Simulation summary

Crystal; Space group; Case; Method; Remark; Result
AlInO₂S; P1; -; WC; doubtful: it includes the strain energy of another functional's geometry; mixing energy relative to InAlO₃ and InAlS₃ in the R32 structure 82.86 meV/atom
AlBNP; P3m1; (11-20) surface, 11.1 Å film; r²SCAN; -; "avg. NN distance rNN 1.724 Å; extent of the slab's atomic coordinates along the surface normal 10.01 Å; smallest interatomic separation 1.409 Å"
Ni₂Si₂Y; I4/mmm; In_Si, 1 of 10 replaced; MS2; -; DOS within ~0.4 eV of EF 0.565 states/eV per atom
F₁₂MnSb₂; -; two-dimensional crystal; HSE06; -; conduction band minimum below the vacuum level 5.5 eV
ordered InSe₀.₅S₀.₅; R3m; Te_Se, 1 of 7 replaced; PBEsol+D3; -; "calculated max. energy gap near EF 0.385 eV; calculated occupied-unoccupied gap 0.385 eV"
galena (PbS); Fm-3m; neutral S-on-Pb antisite, 32-atom cell; r²SCAN; -; "net μ_spin per cell 2 μ_B; largest on-site spin moment 0.598 μ_B"
Lu₂NbO₈Ta; P2; -; r²SCAN; -; me* 4.36 m_0
monoclinic cobalt monogermanide; -; -; PBEsol; -; smallest interatomic separation 2.348 Å